DFT results

According to r²SCAN+rVV10, tetragonal BaPt4Ge2 [P42/mnm, no. 136] has a total magnetic moment per atom of 0.00 μ_B/atom. At the r²SCAN+rVV10 level, monoclinic Ag8Cd4MnSn3Se12S4 [Cm, no. 8] shows a bulk modulus of 54 GPa. According to r2SCAN, tetragonal TiTcGa [I4mm, no. 107] has a total magnetic moment per atom of 0.00 μ_B/atom. According to HSE06, Bi3InTe6 [Cm] has a calculated smallest direct band-gap energy Eg,dir of 1.12 eV and a calculated E_gap with SO coupling of 0.21 eV. According to r²SCAN+rVV10, orthorhombic CdAlSbTe [Pmn21, no. 31] has a shear modulus of 21 GPa and a Young's modulus (Y) of 56 GPa. At the r²SCAN+rVV10 level, the (100) surface of CaLa2Se4 [I-42d] (remark: may be polar) shows a γ_surf of 1.07 J/m². According to r²SCAN+rVV10, rhombohedral Pb4Sb2Te2S5 [R-3m, no. 166] has a bulk modulus of 43 GPa. At the r2SCAN level, orthorhombic K2O2 [Cmce, no. 64] (nonmagnetic calculation) shows a formation energy of -1.18 eV/atom. Experiment gives K2O2 (Cmce) a formation enthalpy of -494.1 kJ/mol (298.15 K). At the r2SCAN level, rhombohedral CeIr3 (0001) [R-3m, no. 166] shows a r2SCAN-calculated energy of nondissociative adsorption of H2 of -0.24 eV. At the r²SCAN+rVV10 level, Ga3AlO6 [R-3] shows a bulk modulus of 244 GPa. At the GW (G₀W₀@r²SCAN) level, wurtzite MgTe (start: r²SCAN) shows a calculated band gap of 4.07 eV. In experiments on it, the band gap is 3.49 eV (β, wurtzite, direct). According to PBEsol, orthorhombic HfTi2N4 (023) [Cmcm, no. 63] has a work function of 5.66 eV.